DFT-PBE run on CSiO₄ (I4̄) finished: mean atomic volume = 11 Å3/atom
MACE-MPA-0 (machine-learned potential) run on Mn₃SSe₂ (C2/m) finished: G_VRH = 30.80 GPa, Hill Young's modulus EH = 78.28 GPa, Poisson's ratio νH in the Hill approximation = 0.271, longitudinal acoustic velocity (polycrystalline average) = 4.369 km s⁻¹, speed of sound (shear waves, polycrystal) = 2.450 km s⁻¹, Debye temperature derived from elastic moduli = 303.5 K
GFN1-xTB (tight binding) run on WS₂ (P6₃/mmc), +4.5% shear deformation between [112̄0] and [0001] (remark: doubtful) finished: average electron effective mass = 0.84 m₀
DFT-PBE run on Ta₂NbW₃ (Cmmm), biaxially strained by -1% in the (001) plane finished: density of states within about 0.2 eV of the Fermi energy = 0.737 states/eV per atom
DFT-PBE run on BaCaTi2O6 (P4mm), +1.5% biaxial strain in the (001) plane finished: theoretical lowest direct bandgap = 2.332 eV
DFT-PBE run on Ge₃Si₂ (R3m), biaxially strained by -2.4% in the (0001) plane, cell otherwise fixed (remark: doubtful: the gap is so narrow that the bands may be inverted) finished: harmonic mean of the directional hole effective masses = 0.120 m₀
PET-OMat-S (machine-learned potential) run on TaNb3S8 (P3m1) (remark: doubtful: it includes the strain energy of another functional's geometry) finished: E_form = -1.0 eV per atom
DFT-r2SCAN run on SrPbTi₂O₆ (Pmm2), +1.5% shear deformation between [001] and [100] (remark: doubtful: two programs disagree under PBEsol) finished: harmonic mean of the directional hole effective masses = 1.050 m₀